Compound	System	Method	Largest Cl–Zr–N bond angle [degrees]
gaseous ZrCl3(NC4H8)⁻	doublet, anion of: trichloro(pyrrolidino)zirconium	ωB97X-D3(BJ)	128
gaseous ZrCl3(NEtMe)	name: trichloro(ethylmethylamido)zirconium	ωB97X-D3(BJ)	108